Simulation summary

HSE06 (VASP, unrelaxed, k points: 2) run on amorphous Ti0.62(Si,Ge)0.38 contact to Si0.5Ge0.5 with Al replacing Ge at film site 6 (neighbors: 7 Ti + 2 Si, sample 4) finished: impurity segregation energy from the bulk = -0.23 eV, change in electron Schottky barrier height = 0.000 eV
MP2 (PySCF, basis: jun-cc-pV(Q+d)Z) run on insertion of CF2 into the H3Si–NH2 bond finished: energy barrier of the insertion reaction = 12.03 kJ mol⁻¹
r2SCAN meta-GGA run on P for Si in the film (site 12, with 4 Ti and 4 Si as neighbours) at a contact of amorphous Ti0.33Si0.67 on Si, sample 1 finished: dopant-induced volume change = -0.495 Å^3, energy change remaining after removal of the dopant = 0.00044 eV, abs(ΔV) remaining after removal of the dopant = 0.31 Å^3
r2SCAN (our DFT code, on a learned potential's structure, mesh ang: 24, spin orbit: True) run on W Σ9(114) GB + V_W (loose site) finished: grain boundary segregation energy per defect = -3.49 eV